Calculated properties

F/Al(111) with 7.3 F atoms nm⁻² adsorbed on the originally clean surface, removal of one surface atom as AlF3(g), periodic surface cell, 0.83 nm² in area by RPBE//r²SCAN+rVV10 (remark: not checked against measurements; a rebuilt layer, which a real surface needn't reach; an upper bound) → removal energy at the easiest site found, with any ligands taken from the surface 1.28 eV
O/TiN(100) with 2.8 O atoms nm⁻² adsorbed on the originally clean surface, removal of one surface atom as NO(g), periodic surface cell, 0.71 nm² in area by RPBE//r²SCAN+rVV10 (remark: not checked against measurements; a rebuilt layer, which a real surface needn't reach; an upper bound) → removal energy at the easiest site found, with any ligands taken from the surface 5.91 eV
Ge(111), H-capped at every top Ge atom, with I in place of 4.8 H per nm², removal of one surface atom as GeI4(g), periodic surface cell, 1.25 nm² in area by HSE06//r²SCAN+rVV10 (remark: not checked against measurements; an upper bound) → removal energy at the easiest site found, with any ligands taken from the surface 4.78 eV
hydroxylated bixbyite Y2O3(111), with 3.1 bridging OH per nm², after adsorbing 1.0 HF per nm², removal of one surface atom as H2O(g), 1.94 nm² cell by rev-vdW-DF2//r²SCAN+rVV10 (remark: not checked against measurements; an upper bound) → removal energy at the easiest site found, with any ligands taken from the surface 1.45 eV